Q: What does r²SCAN give for Sr2Ni3CuSn4 in P-4m2?
A: The ωp is 4.45 eV, the RMS Fermi velocity is 5.72 ×10⁵ m/s, the ρ·λ is 14.9 ×10⁻¹⁶ Ω m², the min. plasma freq. is 3.45 eV, the largest principal plasma frequency is 4.88 eV and the electrical resistivity times electron mean free path (ρ·λ) for transport along the best axis is 12.0 ×10⁻¹⁶ Ω m².

Q: What does r²SCAN give for La4Ni6Al23 in #12?
A: The ωp is 2.98 eV, the RMS Fermi velocity is 4.79 ×10⁵ m/s, the ρ·λ is 28.3 ×10⁻¹⁶ Ω m², the min. plasma freq. is 2.10 eV, the largest principal plasma frequency is 4.06 eV and the electrical resistivity times electron mean free path (ρ·λ) for transport along the best axis is 16.2 ×10⁻¹⁶ Ω m².

Q: What does r²SCAN give for Ca3ScMg4 in P4/mmm?
A: The ωp is 4.44 eV, the RMS Fermi velocity is 5.40 ×10⁵ m/s, the ρ·λ is 14.3 ×10⁻¹⁶ Ω m², the min. plasma freq. is 4.28 eV, the largest principal plasma frequency is 4.52 eV and the electrical resistivity times electron mean free path (ρ·λ) for transport along the best axis is 14.0 ×10⁻¹⁶ Ω m².

Task: estimate the r²SCAN result for WNi12Ge3 in #123.
Answer: ωp 2.42 eV, RMS Fermi velocity 2.02 ×10⁵ m/s, ρ·λ 18.8 ×10⁻¹⁶ Ω m², min. plasma freq. 1.35 eV, largest principal plasma frequency 2.80 eV and electrical resistivity times electron mean free path (ρ·λ) for transport along the best axis 14.0 ×10⁻¹⁶ Ω m²